Calculated properties

Formula; System; Functional; Reaction enthalpy at 298 K [eV]
reaction Ru(cymene)(chd)(g) + 5 H2(g) → Ru(s) + 8 C2H4(g); chd: 1,3-cyclohexadiene, cymene: p-cymene; CCSD(T) with measured sublimation enthalpies; 2.99
reaction MoH2(EtCp)2(g) + 7 HCHO(g) → Mo(s) + 7 C2H2(g) + 7 CO(g) + 10 H2(g); -; CCSD(T) with measured sublimation enthalpies; 14.95